Computed values

r²SCAN+SOC predicts that C14H15N3O5S2 in P1 has a valence-band spin splitting Δv of 0.00 meV and a conduction-electron spin splitting of 0.00 meV.
r²SCAN+SOC gives Fr2TlTaO4 in Imm2 a valence-band spin splitting Δv of 27 meV and a conduction-electron spin splitting of 9 meV.
r²SCAN+SOC gives AgBSe2 in Cc a valence-band spin splitting Δv of 0.00 meV, a valence-band spin-splitting coefficient α of 0.07 eV Å and a conduction-electron spin splitting of 0.00 meV.
r²SCAN+SOC gives CaBiO(PO4) in P-1 a valence-band spin splitting Δv of 0.00 meV, a valence-band spin-splitting coefficient α of 0.00 eV Å, a conduction-electron spin splitting of 0.00 meV and a spin-splitting strength α in the conduction band of 0.00 eV Å.
r²SCAN+SOC predicts that CsTlTiF6 in P312 has a valence-band spin splitting Δv of 9 meV and a conduction-electron spin splitting of 9 meV.
r²SCAN+SOC gives perovskite BiRhO3 a valence-band spin splitting Δv of 0.00 meV, a valence-band spin-splitting coefficient α of 0.00 eV Å, a conduction-electron spin splitting of 0.00 meV and a spin-splitting strength α in the conduction band of 0.00 eV Å.
r²SCAN+SOC predicts that Ac(NO3)2Br in C2/c has a valence-band spin splitting Δv of 0.00 meV, a valence-band spin-splitting coefficient α of 0.00 eV Å, a conduction-electron spin splitting of 0.00 meV and a spin-splitting strength α in the conduction band of 0.00 eV Å.
r²SCAN+SOC gives CaAl2SiO6 in C2 a valence-band spin splitting Δv of 3 meV and a conduction-electron spin splitting of 0.00 meV.
r²SCAN+SOC predicts that K3SiSe3 in C2/m has a valence-band spin splitting Δv of 0.00 meV, a valence-band spin-splitting coefficient α of 0.00 eV Å, a conduction-electron spin splitting of 0.00 meV and a spin-splitting strength α in the conduction band of 0.00 eV Å.
r²SCAN+SOC predicts that BaSrTeS in R3m has a valence-band spin splitting Δv of 0.00 meV and a conduction-electron spin splitting of 0.00 meV.
r²SCAN+SOC predicts that pyrochlore lanthanum cerate has a valence-band spin splitting Δv of 0.00 meV, a valence-band spin-splitting coefficient α of 0.00 eV Å, a conduction-electron spin splitting of 0.00 meV and a spin-splitting strength α in the conduction band of 0.00 eV Å.
r²SCAN+SOC gives Ca2PbHgCl8 in P2/m a valence-band spin splitting Δv of 0.00 meV, a valence-band spin-splitting coefficient α of 0.00 eV Å, a conduction-electron spin splitting of 0.00 meV and a spin-splitting strength α in the conduction band of 0.00 eV Å.
r²SCAN+SOC gives ThH2Se in Pmmn a valence-band spin splitting Δv of 0.00 meV, a valence-band spin-splitting coefficient α of 0.00 eV Å, a conduction-electron spin splitting of 0.00 meV and a spin-splitting strength α in the conduction band of 0.00 eV Å.
r²SCAN+SOC gives Bi3AsS6 in Cmc2_1 a valence-band spin splitting Δv of 13 meV and a conduction-electron spin splitting of 260 meV.
r²SCAN+SOC gives 4BS in P2_1/c a valence-band spin splitting Δv of 0.00 meV, a valence-band spin-splitting coefficient α of 0.00 eV Å, a conduction-electron spin splitting of 0.00 meV and a spin-splitting strength α in the conduction band of 0.00 eV Å.
r²SCAN+SOC predicts that Rb2NaLuBr6 in Fm-3m has a valence-band spin splitting Δv of 0.00 meV, a valence-band spin-splitting coefficient α of 0.00 eV Å, a conduction-electron spin splitting of 0.00 meV and a spin-splitting strength α in the conduction band of 0.00 eV Å.
r²SCAN+SOC predicts that Rb2(C6HO4Cl2)2(C6H2O4Cl2)·6H2O in P-1 has a valence-band spin splitting Δv of 0.00 meV, a valence-band spin-splitting coefficient α of 0.00 eV Å, a conduction-electron spin splitting of 0.00 meV and a spin-splitting strength α in the conduction band of 0.00 eV Å.
r²SCAN+SOC predicts that BiAlO3 in R-3 has a valence-band spin splitting Δv of 0.00 meV, a valence-band spin-splitting coefficient α of 0.00 eV Å, a conduction-electron spin splitting of 0.00 meV and a spin-splitting strength α in the conduction band of 0.00 eV Å.
r²SCAN+SOC gives Al2GeTe4 in I-4 a valence-band spin splitting Δv of 11 meV, a valence-band spin-splitting coefficient α of 0.28 eV Å, a conduction-electron spin splitting of 0.00 meV and a spin-splitting strength α in the conduction band of 0.15 eV Å.
r²SCAN+SOC predicts that P4ON6 in Pc has a valence-band spin splitting Δv of 1 meV and a conduction-electron spin splitting of 1 meV.
r²SCAN+SOC gives Sr2LuSbO6 in C2/m a valence-band spin splitting Δv of 0.00 meV, a valence-band spin-splitting coefficient α of 0.00 eV Å, a conduction-electron spin splitting of 0.00 meV and a spin-splitting strength α in the conduction band of 0.00 eV Å.
r²SCAN+SOC predicts that NaTlCO3 in C2/m has a valence-band spin splitting Δv of 0.00 meV, a valence-band spin-splitting coefficient α of 0.00 eV Å, a conduction-electron spin splitting of 0.00 meV and a spin-splitting strength α in the conduction band of 0.00 eV Å.
r²SCAN+SOC gives Mg4Sb2O9 in P-1 a valence-band spin splitting Δv of 0.00 meV, a valence-band spin-splitting coefficient α of 0.00 eV Å, a conduction-electron spin splitting of 0.00 meV and a spin-splitting strength α in the conduction band of 0.00 eV Å.
r²SCAN+SOC gives Cs2LiAcCl6 in Fm-3m a valence-band spin splitting Δv of 0.00 meV, a valence-band spin-splitting coefficient α of 0.00 eV Å, a conduction-electron spin splitting of 0.00 meV and a spin-splitting strength α in the conduction band of 0.00 eV Å.